Simulation summary

When AgSnBr3 in P1 is calculated with HSE06, the calculated VBM–CBM gap is 3.14 eV.
We ran WC on orthorhombic WMoGe4 in Cmmm (external pressure of 3 GPa) and found that its calculated VBM–CBM gap is 0.00 eV.
When C15 Laves phase Pd2Ba is calculated with r2SCAN, the heat of formation is -0.66 eV per atom.
We ran MACE-MPA-0 (machine-learned potential) on orthorhombic Pt4IrCo5Gd2 in Immm and found that its bulk modulus K is 169 GPa.
When monoclinic PoTeSe4 in C2 is calculated with LDA+SOC (remark: doubtful: it includes the strain energy of another functional's geometry), the heat of formation is 0.00 eV per atom.
We ran PBEsol on orthorhombic WZr3N4 in Pmm2 and found that its heat of formation is -1.47 eV per atom.
When tetragonal Cu4W in I4/mmm is calculated with PBEsol, the heat of formation is 0.15 eV per atom.
We ran HSE06 on AlPS2Se2 in P1 and found that its calculated VBM–CBM gap is 2.86 eV.